DFT (r2SCAN) predicts that amorphous Zn75Sn20In5 oxide (remark: a learned potential made the glass) has a DC dielectric constant of 13.8.

r2SCAN with HSE06's shift gives amorphous 58.8ZnO–13Ga2O3–14.7SiO2–13.6SnO2 (mol%) (remark: a learned potential made the glass) a refractive index at 633 nm of 1.912.

DFT (r2SCAN) gives a-As29Ga19Te52 (remark: a learned potential made the glass) a DC dielectric constant of 20.6.

DFT (r2SCAN) gives a-Ge21Ga18Te61 (remark: a learned potential made the glass) a DC dielectric constant of 18.8.

r2SCAN+rVV10 predicts that a-Si0.69Al0.2Zr0.11O1.135N0.51 (remark: a learned potential made the glass) has a ρ of 3.071 g cm⁻³, an E of 132 GPa, an average coordination number of the cations of 4.23, an average bond length of 1.769 Å and an energy of formation of -2.41 eV per atom.

DFT (r2SCAN) gives amorphous Hf71Si17Al12 oxide (remark: a learned potential made the glass) a DC dielectric constant of 14.1.

DFT (r2SCAN) gives amorphous 61TiO2–31HfO2–8PbO (mol%) (remark: a learned potential made the glass) a DC dielectric constant of 28.6.

r2SCAN+rVV10 predicts that a-Hf0.74Sc0.18Si0.08O1.461N0.299 (remark: a learned potential made the glass) has a ρ of 8.245 g cm⁻³, an E of 144 GPa, an average coordination number of the cations of 5.98, an average bond length of 2.097 Å and an energy of formation of -3.31 eV per atom.

r2SCAN+rVV10 predicts that a-Ge39Te61 (remark: a learned potential made the glass) has a ρ of 5.524 g cm⁻³, an E of 26.4 GPa and an energy of formation of 0.0580 eV per atom.

hybrid DFT (HSE06) predicts that a-Sb24Ga12As11.5Se52.5 (remark: a learned potential made the glass) has a calculated band gap Eg excluding band-tail states of 1.95 eV.

r2SCAN+rVV10 predicts that amorphous 50.4La2O3–17.6Ta2O5–31.9TiO2 (mol%) (remark: a learned potential made the glass) has a ρ of 6.460 g cm⁻³, an E of 92.3 GPa, an average coordination number of the cations of 6.62, an average bond length of 2.326 Å and an energy of formation of -3.58 eV per atom.

DFT (r2SCAN) gives amorphous Si62C38 at 2.631 g/cm³ (remark: a learned potential made the glass) a DC dielectric constant of 15.1.

r2SCAN with HSE06's shift gives a-Ge37Se37Te26 (remark: a learned potential made the glass) a refractive index at 1550 nm of 3.353.

r2SCAN+rVV10 gives amorphous 70.9Ga2O3–29.1ZrO2 (mol%) (remark: a learned potential made the glass) a ρ of 5.261 g cm⁻³, an E of 118 GPa, an average coordination number of the cations of 4.88, an average bond length of 1.943 Å and an energy of formation of -2.31 eV per atom.

r2SCAN with HSE06's shift predicts that a-Hf0.8Al0.2O0.797N0.735 (remark: a learned potential made the glass) has a calculated Tauc gap energy ET of 3.31 eV and a refractive index at 633 nm of 2.387.

DFT (r2SCAN) gives a-Si68H20N12 (ρ = 2.154 g/cm³) (remark: a learned potential made the glass) a DC dielectric constant of 11.5.

r2SCAN+rVV10 gives a-Ge12Si6Se61S21 (remark: a learned potential made the glass) a ρ of 3.595 g cm⁻³, an E of 11.5 GPa, a mean coordination number (MCN) of 2.36, an average bond length of 2.301 Å and an energy of formation of -0.136 eV per atom.

DFT (r2SCAN) predicts that a-Sb23Se48S29 (remark: a learned potential made the glass) has a DC dielectric constant of 16.1.

r2SCAN with HSE06's shift gives amorphous Si73Zr12Ti9B6 oxide (remark: a learned potential made the glass) a calculated Tauc gap energy ET of 4.99 eV and a refractive index at 633 nm of 1.600.

r2SCAN+rVV10 predicts that a-Ge38S33Te29 (remark: a learned potential made the glass) has a ρ of 4.246 g cm⁻³, an E of 22.8 GPa, a mean coordination number (MCN) of 2.77, an average bond length of 2.449 Å and an energy of formation of -0.109 eV per atom.

r2SCAN+rVV10 predicts that amorphous 34.1Al2O3–37CaO–14.1B2O3–14.8SiO2 (mol%) (remark: a learned potential made the glass) has a ρ of 2.816 g cm⁻³, an E of 93.0 GPa, an average coordination number of the cations of 4.58, an average bond length of 1.929 Å and an energy of formation of -3.13 eV per atom.

r2SCAN+rVV10 predicts that amorphous Sn72Zn28 oxide (remark: a learned potential made the glass) has a ρ of 6.425 g cm⁻³, an E of 115 GPa, an average coordination number of the cations of 5.53, an average bond length of 2.054 Å and an energy of formation of -1.71 eV per atom.

r2SCAN+rVV10 predicts that a-Si0.49Ca0.29Al0.22O0.92N0.453 (remark: a learned potential made the glass) has a ρ of 2.877 g cm⁻³, an E of 113 GPa, an average coordination number of the cations of 4.62, an average bond length of 1.989 Å and an energy of formation of -2.52 eV per atom.

DFT (r2SCAN) predicts that amorphous 81ZrO2–19La2O3 (mol%) (remark: a learned potential made the glass) has a DC dielectric constant of 24.1.